DFT results

compound, case, functional, remark, result
wurtzite CoO(0001) with 5.7 bridging OH per nm² (a model of cobalt's native oxide), "Mo(C6H6)2 adsorbed, 1.40 nm² cell, gas at 10 Pa", transition-state theory on HSE06-D3(BJ)//r²SCAN+rVV10, not checked against measurements; a structure isn't fully relaxed, "log₁₀ of the equilibrium fractional surface coverage of the undissociated molecule at 250 °C, reactions excluded -5.9"
amorphous SiO2 with 4.1 OH/nm², "HfCl4 adsorbed on a full inhibitor layer of (tert-butyl)(dimethylamino)dimethylsilane (bound by SiMe2(tBu)(NMe2) + H* → SiC6H15* + C2H7N; 2.1 per nm²), less one molecule per cell,, 1.45 nm² surface unit cell, gas-phase pressure of 10 Pa", transition-state theory on optB88-vdW//r²SCAN+rVV10, not checked against measurements; one patch of a glass that a learned potential made; the slab has a lower form; with estimated vibrations, "log₁₀ of the equilibrium fractional surface coverage of the undissociated molecule at 250 °C, reactions excluded -2.5"
bare TiN(100) slab, "MoO2Cl2 adsorbed on a full inhibitor layer of methanethiol (bound by MeSH → CH3S* + ½ H2; 6.2 per nm²), 1.78 nm² surface unit cell, gas-phase pressure of 10 Pa", transition-state theory on rev-vdW-DF2//r²SCAN+rVV10, not checked against measurements; it binds more strongly between the inhibitors; its electronic state is in doubt; rates may be too high at low temperature; with estimated vibrations, "log₁₀ of the equilibrium fractional surface coverage of the undissociated molecule at 400 °C, reactions excluded -9.8"
bare Mo(110), "MoF6 adsorbed on a full inhibitor layer of ethanol (bound by EtOH → C2H5O* + ½ H2; 5.9 per nm²), less one molecule per cell,, 1.54 nm² cell, gas at 10 Pa", transition-state theory on rev-vdW-DF2//r²SCAN+rVV10, "not checked against measurements; the inhibitors move aside, over an unknown barrier; the reference layer relaxed to a lower form; with estimated vibrations", "log₁₀ of the equilibrium fractional surface coverage of the undissociated molecule at 400 °C, reactions excluded 0.0"
"OH/H-terminated Si(100)-(2×1) (one of each per dimer, all OH on the same side of the dimer row)", "tricarbonyl(2,3-dimethylbutadiene)ruthenium adsorbed, 1.18 nm² surface unit cell, gas-phase pressure of 10 Pa", transition-state theory on optB88-vdW//r²SCAN+rVV10, not checked against measurements, "log₁₀ of the equilibrium fractional surface coverage of the undissociated molecule at 250 °C, reactions excluded -6.9"
clean tungsten (110) surface, "MoCl5 adsorbed on a full inhibitor layer of phenol (bound by phenol → C6H5O* + ½ H2; 2.7 per nm²), 1.48 nm² surface unit cell, gas-phase pressure of 10 Pa", transition-state theory on optB88-vdW//r²SCAN+rVV10, not checked against measurements; with estimated vibrations, "log₁₀ of the equilibrium fractional surface coverage of the undissociated molecule at 400 °C, reactions excluded -1.1"
"amorphous Si3N4 with 4.3 NH2 and 4.3 NH per nm², carrying the product of N-H* + Ru(cymene)(chd) → N-Ru(cymene)(chd·H)*", "H2 adsorbed, 1.16 nm² surface unit cell, gas-phase pressure of 10 Pa", transition-state theory on r²SCAN+rVV10, not checked against measurements; one patch of a glass that a learned potential made; the reference surface relaxed to a lower form; the slab has a lower form, "log₁₀ of the equilibrium fractional surface coverage of the undissociated molecule at 250 °C, reactions excluded -8.5"
"monoclinic HfO2(001) (aminated, bridging NH2: 3.8 nm⁻², bridging OH: 3.8 nm⁻²)", "Mo(CO)6 adsorbed, 1.06 nm² surface unit cell, gas-phase pressure of 10 Pa", transition-state theory on r²SCAN+rVV10, not checked against measurements; the slab has a lower form, "log₁₀ of the equilibrium fractional surface coverage of the undissociated molecule at 250 °C, reactions excluded -7.7"